DFT results

compound	system	theory	remark	mean formation energy per adsorbate (3.7 per nm², against CH4(g) and H2(g)) [eV]	mean formation energy per adsorbate (4.4 per nm², against CH4(g) and H2(g)) [eV]
C5H4Et adsorbed on Ru(10-15)	slab cell with a surface area of 1.35 nm²	rev-vdW-DF2	not checked against measurements; a forced packing, past saturation	5.38	5.94